First-principles data

bond scission of adsorbed NHNH that gives NHN* and H* on rhodium (100); r2SCAN+rVV10//rev-vdW-DF2 (remark: the same calculation in rev-vdW-DF2 missed its lab check); forward barrier E_a,fwd, referenced to the adsorbed reactant: 1.18 eV; TS energy vs. gas-phase reactant: -2.29 eV
reaction Ir(CH2CHCHCH2)(Cp)* → Ir(CH2CHCHCH2)* + (Cp)* on Ir(111) precovered with 5.6 NH per nm², periodic surface cell of 1.61 square nanometres; RPBE//rev-vdW-DF2 (remark: the layer rearranges into a lower form than its reference; the layer has a lower arrangement that the search missed; counts from the reactant's rearranged layer; the top may be too high, as its layer is in a higher form than the reactant's; the search may have missed a lower arrangement of the layer; DFT didn't follow the whole path; the reactant is unbound in this method, so this means little); forward barrier E_a,fwd, referenced to the adsorbed reactant: 3.09 eV